{"compound": "intermetallic Ru2NiAl3", "space_group": "Cmmm, No. 65", "system": "(010) face, 6.2 Å slab", "method": "PBEsol", "surface formation energy [J m-2]": 2.46}
{"compound": "intermetallic Ti2Ni2In", "space_group": "P42/mnm, No. 136", "system": "(100) face, 13.7 Å slab", "method": "r2SCAN", "electronic DOS in a window of about ±0.2 eV centered on the Fermi energy [states/eV per atom]": 0.839}
{"compound": "cesium rubidium sodium oxide (CsRb3Na2O6)", "space_group": "Pmm2, No. 25", "method": "WC", "remark": "doubtful: it includes the strain energy of another functional's geometry", "mixing enthalpy with respect to Pmmn CsRbO2 and Pmmn RbNaO2 [meV per atom]": 28.70}
{"compound": "ordered Cd0.5Hg0.5S0.5Te0.5", "space_group": "P3m1, No. 156", "system": "(11-20) face, 8.7 Å slab", "method": "PBE", "ionisation energy [eV]": 5.47}
{"compound": "Cs4Pb4BrCl11", "space_group": "Pm", "method": "MS2", "remark": "doubtful: it includes the strain energy of another functional's geometry", "E_f [eV per atom]": -1.56}
{"compound": "Y2AlSi2", "space_group": "Immm", "system": "(100) surface, 6.1 Å film", "method": "PBEsol", "average nearest-neighbor distance [Å]": 2.668, "slab thickness d between the centres of the outermost atoms [Å]": 4.097, "closest atom–atom distance [Å]": 2.404}
{"compound": "ordered Hf0.5Zr0.25Ti0.25S2", "space_group": "P2/m, No. 10", "system": "two-dimensional crystal, 1L", "method": "PBE+D3(BJ)", "cleaving energy [J m-2]": 0.42}
{"compound": "intermetallic CuZnAl4", "space_group": "I422, No. 97", "method": "PBE", "electronic DOS in a window of about ±0.4 eV centered on the Fermi energy [states/eV per atom]": 0.289}